Computed values

Compound & Space group & Case & Theory & Remark & Result & measured \\
\hline
AlGa$_{4}$PSb$_{4}$ & Imm2, #44 & - & r2SCAN & - & E$_{form}$ -0.27 eV atom⁻¹ & - \\
copper germanium selenide & P31m, #157 & - & PBEsol & - & density of states within about 0.4 eV of the Fermi energy 0.462 states/eV per atom & - \\
lithium zinc chloride LiZnCl$_{3}$ & Cmc2$_{1}$, #36 & freestanding sheet, N = 2 layers & rVV10 & - & reciprocal of the direction-averaged inverse hole effective mass 4.469 m₀ & - \\
Hf2ZrNi & P4/mmm & Au substituting for Ni, 1 in 8 & HSE06 & - & density of states within about 0.4 eV of the Fermi energy 0.777 states/eV per atom & - \\
H2Ti6O13 & C2/m & neutral Ti vacancy (site 3 of 3), 42-atom cell & r2SCAN+D3(BJ) & doubtful & calculated largest gap near E$_{F}$ 1.599 eV & - \\
Cu3Au-type Ir$_{3}$Ti & - & (111) facet, 6.6 Å slab & PBEsol & - & density of states within about 0.2 eV of the Fermi energy 1.149 states/eV per atom & - \\
PdTl2BrCl5 & I4mm & - & HSE06 & - & V/N 28.3 Å³ per atom & - \\
Ta$_{2}$Hf$_{2}$Se$_{7}$Te & Pm, #6 & neutral tantalum vacancy (site 2 of 2), 24-atom host supercell, chemical potentials taken from the elemental phases & rVV10 & - & formation enthalpy 2.37 eV & - \\
zeta′-SnAu$_{5}$ & - & - & HSE06 & doubtful: it includes the strain energy of another functional's geometry & E$_{form}$ -0.04 eV atom⁻¹ & formation enthalpy -34.8 kJ/mol (ζ′, hcp) \\
Mn3Ga2Al2 & C2/m & (100) surface, 8.1 Å film & HISS & doubtful: it includes the strain energy of another functional's geometry & surface energy γ 1.24 J/m^2 & - \\
Bi6TeO12 & R-3 & Zr substituting for Bi, 1 in 12 & SevenNet-0 (machine-learned potential) & - & substitutional energy -5.43 eV & - \\
zirconium monosulfide & P4/nmm, #129 & tungsten at the zirconium position, 25% W doping & WC & doubtful: the average over energy may be far from the value at the Fermi level itself, and can even change the other way & density of states within about 0.4 eV of the Fermi energy 0.668 states/eV per atom & - \\
NbAu2Zn3 & P4/mmm & (110) surface, 8.1 Å film & HSE06 & - & density of states within about 0.2 eV of the Fermi energy 0.277 states/eV per atom & - \\
ordered MoS$_{1.75}$Te$_{0.25}$ & Cm, #8 & neutral sulfur vacancy (site 4 of 7), 24-atom host supercell, chemical potentials taken from the elemental phases & r2SCAN+D3(BJ) & - & formation enthalpy 3.29 eV & - \\
GaInPSb & P3m1, #156 & selenium at the antimony position, on 1 of 9 sublattice sites & AM05 & doubtful: it includes the strain energy of another functional's geometry & substitutional energy -0.35 eV & - \\
Hf-Zr-Ir compound Hf$_{2}$ZrIr$_{9}$ & P4/mmm, #123 & tantalum at the hafnium position, on 1 of 4 sublattice sites & r2SCAN & - & cell parameter a 3.938 Å; c 11.82 Å; ⟨d$_{NN}$⟩ (dopant site, 12-fold coordination) 2.760 Å; per-atom volume change ΔV/V$_{0}$ -0.575 % & - \\
tantalum niobium tungsten sulfide Ta$_{2}$NbWS$_{8}$ & Pmm2, #25 & bromine at the sulfur position (site 4 of 4), on 1 of 32 sublattice sites & HSE06+D3(BJ) & doubtful: it includes the strain energy of another functional's geometry & substitutional energy -0.12 eV & - \\
Si3CGe2 & P3m1 & (11-20) surface, 7.3 Å film & PBEsol & - & surface energy γ 0.71 J/m^2 & - \\
Cu$_{2}$GeO$_{3}$ & Cc, #9 & (010) facet, 5.3 Å slab & r2SCAN & - & surface energy γ 0.79 J/m^2 & - \\
Ca-Pt-Au compound Ca$_{2}$PtAu & Amm2, #38 & (010) facet, 5.8 Å slab & r2SCAN & - & density of states within about 0.2 eV of the Fermi energy 0.366 states/eV per atom & - \\
(010) ordered PbS₀.₂₅Se₀.₂₅Te₀.₅ surface & C2/m, #12 & 4.4 Å film & LDA & - & calculated smallest valence-to-conduction band gap at the same k-point 1.454 eV & - \\
GeSi$_{4}$C$_{2}$ & Cm, #8 & tin at the silicon position (site 5 of 8), on 1 of 24 sublattice sites & GFN1-xTB (tight binding) & - & density of states within about 0.4 eV of the Fermi energy 0.202 states/eV per atom & - \\
Ti₃AuN₂ & #194 & neutral v_Au, 48-atom cell, from the pure elements & r2SCAN & - & formation enthalpy 1.97 eV & - \\
Pd-Ni compound PdNi$_{4}$ & I4/m, #87 & - & r2SCAN & - & cell parameter a 5.667 Å; c 3.581 Å; theoretical density 9.852 g/cm3; mean nearest-neighbor separation 2.462 Å; shortest interatomic distance d$_{min}$ 2.441 Å & - \\